First-principles data

L12 TiIr3 [#221], (311) facet, 5.8 Å thick layer
functional: HSE06
remark: doubtful: it includes the strain energy of another functional's geometry
surface energy: 3.4 J/m2

anti-PbCl2-type Cs2S, (001) facet, 15.4 Å thick layer
functional: PBEsol
surface energy: 0.2 J/m2

Ti2NiAs [P21/m], (001) surface, 13.1 Å film
functional: PBEsol
surface energy: 2.0 J/m2

HfAuN [#166], (10-11) facet, 12.1 Å thick layer
functional: HISS
remark: doubtful: it includes the strain energy of another functional's geometry
surface energy: 1.3 J/m2

Y2PtSi [Amm2], (010) surface, 7.9 Å film
functional: rev-vdW-DF2
remark: doubtful: it includes the strain energy of another functional's geometry
surface energy: 1.5 J/m2

Mg8Ag2In [#44], (010) facet, 14.2 Å thick layer
functional: LDA
remark: doubtful: it includes the strain energy of another functional's geometry
surface energy: 1.0 J/m2

Sc3PtGa5 [#189], (10-10) facet, 11.4 Å thick layer
functional: r2SCAN
surface energy: 1.6 J/m2

AuAg8 [#139], (100) facet, 17.2 Å thick layer
functional: PBEsol
surface energy: 1.2 J/m2